| Formula | Case | Method | Remark | Result |
|---|---|---|---|---|
| Sr:HfO2 in the non-polar Pbcn phase, with Sr on 3.12% of cation sites and compensating V_O on 1.56% of O sites | epitaxially strained to the (001) plane of the polar phase at -3% biaxial strain, in its own lowest-energy orientation, single Hf31SrO63 SQS | HSE06 on r2SCAN+rVV10 geometries | not checked against measurements | theoretical band gap (counting any defect levels) 5.2 eV |
| polar orthorhombic Hf0.5Zr0.5O2 (space group Pca2_1) with 6.25% of the cations replaced by Ca and 12.5% by Nb | zero pressure, one Hf13Zr13Nb4Ca2O64 SQS | r²SCAN | not checked against measurements | theoretical band gap (counting any defect levels) 3.4 eV |
| cubic zinc-blende Al0.67Sc0.33N with 8.33% of the cations substituted by Y | zero pressure, one Al28Sc16Y4N48 SQS | HSE06 on r2SCAN+rVV10 geometries | this method missed its lab check | theoretical band gap (counting any defect levels) 3.7 eV |
| perovskite phase of BaZrO3 | (001) film at +1% biaxial strain, space group Fmmm | DD-PBE0 on r2SCAN+rVV10 geometries | not checked against measurements; its symmetry isn't settled | theoretical band gap 5.0 eV |
| anatase-type TiO2 containing 1 interstitial Li and 1 Ti-site Sc for every 8 formula units | most stable of the configurations tested, unstressed, P1 space group | DD-PBE0 on r2SCAN+rVV10 geometries | not checked against measurements; functionals give different space groups | theoretical band gap 3.3 eV |
| m-phase ZrO2 (P21/c) with a germanium content of 12.5% of all cations | zero pressure, one Zr28Ge4O64 SQS | HSE06 on r2SCAN+rVV10 geometries | not checked against measurements; the monoclinic phase is strongly distorted | theoretical band gap (counting any defect levels) 5.2 eV |
| rutile TiO2 supercell (8 formula units) containing 1 interstitial H plus 1 Al substituting for Ti | lowest-energy arrangement considered, (110) film with in-plane lattice parameters fixed to those of SnO2, SG P1 | r2SCAN+rVV10 | not checked against measurements | theoretical band gap 2.7 eV |
| Pca2₁ HfO2 with 6.25% C on the cation sites | zero pressure, one Hf30C2O64 SQS | HSE06 on r2SCAN+rVV10 geometries | not checked against measurements | theoretical band gap (counting any defect levels) 5.6 eV |
| (001) MgO/BeO superlattice in the rock-salt structure | alternating 2 and 2 cation layers, stress-free, space group P4/nmm | HSE06 on r2SCAN+rVV10 geometries | not checked against measurements; the rock-salt cell is probably only metastable; the structure is a saddle, not a minimum | theoretical band gap 7.0 eV |
| a 5-layer stack of MoS2 in AbA CaC BcB AbA BaB stacking | sites lettered from the bottom, anions in capitals | HSE06 on r2SCAN+rVV10 geometries | not checked against measurements | theoretical band gap 1.5 eV |
| polar orthorhombic (Pca21) HfO2 with Ce on 6.25% of the cation sites | clamped to the polar phase's (111) plane at 0% biaxial strain, in its own lowest orientation, one quasi-random Hf30Ce2O64 cell | r2SCAN+rVV10 | not checked against measurements | theoretical band gap (counting any defect levels) 2.4 eV |
| perovskite phase of KNbO3 | (001) film at +2% biaxial strain, space group Amm2 | HSE06 on r2SCAN+rVV10 geometries | not checked against measurements | theoretical band gap 3.6 eV |